crystal; symmetry; functional; result
NaCeSn2Br8; P2/m; r2SCAN+U; "electron mass (along [101]) 17 m_e; electron mass (at 4° from [10−1]) 44 m_e"
Ac₂STe₂; Cmc2₁, No. 36; r2SCAN+rVV10; "electron mass (along a) 0.30 m_e; electron mass (along c) 0.73 m_e; electron mass (along b) 0.82 m_e"
AuS2O6F2; P-1; r2SCAN+rVV10; "electron mass (at 9° from a) 4.8 m_e; electron mass (at 13° from the normal to the ac plane) 45 m_e"
Co₂MnO₆; Cmce, No. 64; r2SCAN+U+rVV10; "electron mass (along a) 1.7 m_e; electron mass (along b) 1.8 m_e; electron mass (along c) 30 m_e"